First-principles data

Calculations on tetragonal FeCo5Li2 (I4/mmm, no. 139) (at the lattice parameters of FeCo5Zn2) with LDA yield a magnetic moment of 1.19 μB/atom.
With r2SCAN, we obtain for Fe5Ge2 (Ibam) (+1% biaxial strain in the (001) plane) (remark: doubtful: it relaxed to a cell whose proportions differ from the given one's by over 8%) a magnetic moment of 1.85 μB/atom.
With HSEsol, we obtain for ZnSe2 (Fm-3m) a near-Fermi-level density of states (DOS, window half-width ≈ 0.2 eV) of 0.485 states/eV per atom and an average Fermi velocity of 10.39 10⁵ m/s.
Calculations on cubic PtN2 (Pa-3, no. 205) (ε_biax = -0.8% in the (001) plane) with HSE06 yield a calculated minimum direct band gap of 2.980 eV, an energy relative to the unstrained structure of 3.500 meV atom⁻¹ and a mean in-plane stress σ_∥ (positive = tensile) of -7.833 GPa.
With PBEsol, we obtain for orthorhombic ordered Zn0.5Cd0.5S0.25Se0.25Te0.5 (Amm2, no. 38) (ε_biax = -2.4% in the (001) plane) a hole effective mass m_h* harmonically averaged over directions of 0.136 m_0, an energy relative to the unstrained structure of 6.157 meV atom⁻¹ and a mean in-plane stress σ_∥ (positive = tensile) of -1.465 GPa.
With HSE06, we obtain for W2NiPt (Pmmm) a near-Fermi-level density of states (DOS, window half-width ≈ 0.4 eV) of 0.512 states/eV per atom.
With evGW@r2SCAN, we obtain for orthorhombic Sn3ZnO4 (Amm2, no. 38) a calculated band-gap energy of 1.81 eV.
With HSE06+D3, we obtain for C2N2Te (Cmce) (at 1.5 GPa) a calculated minimum direct band gap of 4.087 eV and a hole effective mass m_h* harmonically averaged over directions of 1.052 m_0.